Compound & System & Method & Remark & Result \\
\hline
polar Pca2₁ phase of HfO$_2$ with 12.5 cat.% Bi and compensating vacancies on 3.12% of O sites & stress-free, one quasi-random Hf28Bi4O62 cell, single domain, axis 1 the long one and 3 along the polarization as counted from fluorite & r2SCAN+rVV10 & not checked against measurements & stiffness matrix element C44 85 GPa; stiffness matrix element C55 57 GPa; stiffness matrix element C66 105 GPa \\
2H-WS2 (P63/mmc) with V on 4.17% of the W sites (7.7×10²⁰ cm⁻³) & bulk layered crystal, periodic array of neutral dopants, at the undoped r2SCAN+rVV10 lattice & r2SCAN on r2SCAN+rVV10 geometries & the same calculation in HSE06 missed its lab check & SOC-induced change in optical effective mass (undoped host, rigid bands, same hole concentration) 0.0 % \\
clean Cu(111) surface & reaction Ru(tmm)(CO)3 → Ru(tmm)(CO)2* + CO* (Ru(tmm)(CO)3 = tricarbonyl(trimethylenemethane)ruthenium) at a full inhibitor layer of butylphosphonic acid (bound by BuPO3H2 → PC4H10O3* + ½ H2; 5.4 per nm²), 1.48 nm² cell, gas at 10 Pa & transition-state theory on rev-vdW-DF2//r2SCAN+rVV10 & not checked against measurements; a higher saddle may lie on the way; a surface atom is drawn up, over an unknown barrier; an unconfirmed saddle; the inhibitors move aside, over an unknown barrier; with estimated vibrations & log10 of the surface reaction rate constant relative to the adsorbed state, k in s⁻¹, T = 250 °C -16.5 \\
a-InGaZnO$_4$ (cooling rate 270 K/ps) & Zn atom (bonded to 4 O; 3.85 Å from the defect) at an O vacancy holding one H (charge +1; as H on metal; the missing O was bonded to 2 In and 1 Ga; nearest metals Ga at 1.5 Å, In at 2.2 Å, In at 2.7 Å, Ga at 3.5 Å and Ga at 3.6 Å) & LAK on r2SCAN geometries & such values missed their lab check; a learned potential made the glass; the sign means little, as η is near 1 & zinc-67 quadrupolar coupling C_Q 13.0 MHz \\